Crystal, Space group, Functional, Result
pyrochlore In₂Pt₂O₇, -, DFT (r2SCAN), mean Bader basin volume V_Bader of Pt 12.7 Å^3; mean Bader basin volume V_Bader of In 11.7 Å^3; mean Bader basin volume V_Bader of O 10.8 Å^3
KY2AgS4, Cmcm, DFT (r2SCAN), mean Bader basin volume V_Bader of K 20.2 Å^3; mean Bader basin volume V_Bader of Ag 19.4 Å^3; mean Bader basin volume V_Bader of Y 14.8 Å^3; mean Bader basin volume V_Bader of S 30.7 Å^3
AgBi2PuO8, C2/m, DFT (r2SCAN), mean Bader basin volume V_Bader of Ag 16.2 Å^3; mean Bader basin volume V_Bader of Bi 18.2 Å^3; mean Bader basin volume V_Bader of Pu 13.5 Å^3; mean Bader basin volume V_Bader of O 14.8 Å^3
Cu₂NiSc, #119, DFT (r2SCAN), mean Bader basin volume V_Bader of Sc 9.8 Å^3; mean Bader basin volume V_Bader of Ni 14.7 Å^3; mean Bader basin volume V_Bader of Cu 14.3 Å^3
Cu3MnO6, Cmmm, r²SCAN+U, mean Bader basin volume V_Bader of Cu 8.5 Å^3; mean Bader basin volume V_Bader of Mn 8.2 Å^3; mean Bader basin volume V_Bader of O 10.9 Å^3
Ag₅TeSe₂, #139, r²SCAN+rVV10, mean Bader basin volume V_Bader of Ag 18.2 Å^3; mean Bader basin volume V_Bader of Te 28.6 Å^3; mean Bader basin volume V_Bader of Se 22.6 Å^3
Na3Mn2ZrSe6, C2/m, DFT (r2SCAN), mean Bader basin volume V_Bader of Na 9.5 Å^3; mean Bader basin volume V_Bader of Mn 12.1 Å^3; mean Bader basin volume V_Bader of Zr 13.4 Å^3; mean Bader basin volume V_Bader of Se 34.0 Å^3
BiMg2MnO6, Cmcm, r²SCAN+U, mean Bader basin volume V_Bader of Bi 21.2 Å^3; mean Bader basin volume V_Bader of Mg 5.0 Å^3; mean Bader basin volume V_Bader of Mn 7.5 Å^3; mean Bader basin volume V_Bader of O 15.3 Å^3
ZnSr₂F₆, #64, DFT (r2SCAN), mean Bader basin volume V_Bader of Sr 16.6 Å^3; mean Bader basin volume V_Bader of Zn 8.7 Å^3; mean Bader basin volume V_Bader of F 14.0 Å^3
C₈H₁₄CaN₄O₈S₂, #2, r²SCAN+rVV10, mean Bader basin volume V_Bader of Ca 12.1 Å^3; mean Bader basin volume V_Bader of C 7.6 Å^3; mean Bader basin volume V_Bader of O 16.7 Å^3; mean Bader basin volume V_Bader of N 13.4 Å^3; mean Bader basin volume V_Bader of H 2.7 Å^3; mean Bader basin volume V_Bader of S 28.7 Å^3
K2PbZrTe4, P2/m, r²SCAN+rVV10, mean Bader basin volume V_Bader of K 22.6 Å^3; mean Bader basin volume V_Bader of Pb 26.7 Å^3; mean Bader basin volume V_Bader of Zr 15.9 Å^3; mean Bader basin volume V_Bader of Te 47.4 Å^3
Au₄CuSc₅, #123, DFT (r2SCAN), mean Bader basin volume V_Bader of Sc 11.1 Å^3; mean Bader basin volume V_Bader of Cu 22.8 Å^3; mean Bader basin volume V_Bader of Au 27.7 Å^3
MoTaTi₃, #12, DFT (r2SCAN), mean Bader basin volume V_Bader of Ti 13.5 Å^3; mean Bader basin volume V_Bader of Ta 21.6 Å^3; mean Bader basin volume V_Bader of Mo 22.3 Å^3
Ir₃Rh₂Mo₃, #71, DFT (r2SCAN), mean Bader basin volume V_Bader of Mo 12.5 Å^3; mean Bader basin volume V_Bader of Rh 14.4 Å^3; mean Bader basin volume V_Bader of Ir 16.5 Å^3
Al₆SrBa₄, #187, DFT (r2SCAN), mean Bader basin volume V_Bader of Ba 30.9 Å^3; mean Bader basin volume V_Bader of Sr 24.8 Å^3; mean Bader basin volume V_Bader of Al 33.7 Å^3
NpPS₄, #142, DFT (r2SCAN), mean Bader basin volume V_Bader of Np 21.3 Å^3; mean Bader basin volume V_Bader of P 10.0 Å^3; mean Bader basin volume V_Bader of S 28.5 Å^3
TcLaSiN, #129, DFT (r2SCAN), mean Bader basin volume V_Bader of La 20.2 Å^3; mean Bader basin volume V_Bader of Tc 18.0 Å^3; mean Bader basin volume V_Bader of Si 12.2 Å^3; mean Bader basin volume V_Bader of N 16.6 Å^3
V₂Hf, #194, DFT (r2SCAN), mean Bader basin volume V_Bader of Hf 16.7 Å^3; mean Bader basin volume V_Bader of V 16.7 Å^3
SnAuPd₃, #63, DFT (r2SCAN), mean Bader basin volume V_Bader of Pd 16.1 Å^3; mean Bader basin volume V_Bader of Au 19.3 Å^3; mean Bader basin volume V_Bader of Sn 16.5 Å^3
Sn₆As₂TeSe₃, #12, r²SCAN+rVV10, mean Bader basin volume V_Bader of Sn 23.2 Å^3; mean Bader basin volume V_Bader of As 27.4 Å^3; mean Bader basin volume V_Bader of Te 34.1 Å^3; mean Bader basin volume V_Bader of Se 29.3 Å^3
YLiNaCl₅, #15, r²SCAN+rVV10, mean Bader basin volume V_Bader of Na 10.8 Å^3; mean Bader basin volume V_Bader of Li 3.5 Å^3; mean Bader basin volume V_Bader of Y 13.9 Å^3; mean Bader basin volume V_Bader of Cl 35.4 Å^3
Y2PtSi3, Fmmm, DFT (r2SCAN), mean Bader basin volume V_Bader of Y 15.3 Å^3; mean Bader basin volume V_Bader of Pt 28.2 Å^3; mean Bader basin volume V_Bader of Si 19.4 Å^3
Sr3In9Sn2, Immm, DFT (r2SCAN), mean Bader basin volume V_Bader of Sr 21.8 Å^3; mean Bader basin volume V_Bader of In 30.5 Å^3; mean Bader basin volume V_Bader of Sn 32.5 Å^3
Ga₂La₅Te₂, #64, r²SCAN+rVV10, mean Bader basin volume V_Bader of La 26.5 Å^3; mean Bader basin volume V_Bader of Ga 32.1 Å^3; mean Bader basin volume V_Bader of Te 42.2 Å^3